Simulation summary

According to PBEsol, MnFeSb (P-62m) has a magnetization M of 1.5 Bohr magnetons per atom. According to Stillinger-Weber (force field), CdZnS2 (P3m1) has a mean atomic volume of 22 Å³ per atom. According to AM05, FeLiNa2F6 (P-3m1, no. 164) has a largest local magnetic moment (spin contribution) of 4.119 μ_B. At the SevenNet-l3i5 (machine-learned potential) level, CaCdGeP2 (P63mc) shows a modulus of rigidity (Hill average) of 13.87 GPa, an E_VRH of 37.37 GPa, an elastic stiffness c11 of 60.25 GPa, an elastic stiffness c12 of 30.52 GPa, an elastic stiffness c13 of 26.33 GPa and an elastic stiffness c33 of 80.75 GPa. At the AM05 level, TaRuCa2O6 (I4/m, no. 87) shows a computed band gap of 0.0 eV. According to PBE+D3(BJ), cristobalite-type BPO4 (+0.5% axial strain in the [100] direction) has an E_strain of 0.088 meV per atom and an axial stress under uniaxial loading (tensile positive) of 0.547 GPa. At the MACE-MPA-0 (machine-learned potential) level, MgZnS2 (Cm) (-1.2% biaxial strain in the (001) plane) shows a mean atomic volume of 21 Å³ per atom. At the rSCAN level, LiBF4 (P-43m, no. 215) shows a computed band gap of 9.8 eV. At the vdW-DF-cx level, PbZnS2 (Cm) shows an E_f of -0.7 eV atom⁻¹. At the r2SCAN level, zinc-blende SiGe shows a computed lowest direct bandgap of 2.150 eV. At the PBEsol level, Al7GaAs4Sb4 (Cm, no. 8) (under biaxial strain of +3% in the (100) plane, other dimensions fixed) shows a computed lowest direct bandgap of 0.268 eV. At the PET-OMAD-S (machine-learned potential) level, Cd6Se5Te (R3) (+2% uniaxial strain along [0001]) shows an E_strain of 2.047 meV per atom and an axial stress under uniaxial loading (tensile positive) of 1.145 GPa. According to SevenNet-l3i5+D3(BJ) (machine-learned potential), AlIn2N3 (Imm2, no. 44) (-1.2% axial strain in the [001] direction) has a mean atomic volume of 14 Å³ per atom. At the B3LYP level, hexagonal WSi2 (P6222, no. 180) (biaxial ε∥ = +2.25%, (10-10) plane) shows a computed band gap of 0.8 eV. When WSi2 (hexagonal, P6222) is measured, the band gap is 0.4 eV (film, resistivity vs temperature). At the PBEsol level, MnY2BaO5 (Immm, no. 71) (+0.8% axial strain in the [100] direction) shows a mean atomic volume of 14 Å³ per atom. At the MACE-MPA-0 (machine-learned potential) level, ScBiTi2O6 (R3) shows a lowest optical phonon frequency at Γ (imaginary shown as negative) of 80.43 cm⁻¹. At the PBE level, SnO2 (Fd-3m, no. 227) shows a volumetric mass density of 2.825 g/cm^3, a mean nearest-neighbour (NN) spacing of 1.930 Å, an a-axis length of 8.915 Å and an average nearest-neighbor distance at the 4-coordinate Sn site of 1.930 Å. As measured, SnO2 (P42/mnm) has a density of 7 g/cm³ (288 to 298 K). According to r2SCAN, Sn2CGe (Pm, no. 6) (remark: doubtful) has a DOS within ~0.2 eV of EF of 0.347 states/eV per atom. According to PBE, InMg2PO2 (I4/mmm, no. 139) has an E_f of -1.5 eV atom⁻¹. According to MACE-MPA-0 (machine-learned potential), HfTiNb2N4 (P2/m) (+0.75% biaxial strain in the (001) plane) has an E_strain of 1.177 meV per atom and an average in-plane stress (tensile positive) of 2.259 GPa. According to LAK, SnRuSr2O6 (P4/mcc, no. 124) has a DOS within ~0.4 eV of EF of 0.169 states/eV per atom, a spin polarisation near the Fermi level of -94.83 % and a largest local magnetic moment (spin contribution) of 1.438 μ_B. At the SevenNet-l3i5 (machine-learned potential) level, NbIr (P4/mmm) shows an E_f of -0.5 eV atom⁻¹. According to PBEsol, ZrTi3Si3Ge (Pm) has an a-axis length of 5.082 Å, a lattice constant b of 3.689 Å, a length of lattice vector c of 6.635 Å, a volumetric mass density of 5.230 g/cm^3, a mean nearest-neighbour (NN) spacing of 2.524 Å and a conventional unit-cell parameter β of 90.65 deg. At the PBE level, Ni2Cu3Al3 (P4mm) shows a DOS within ~0.2 eV of EF of 0.396 states/eV per atom.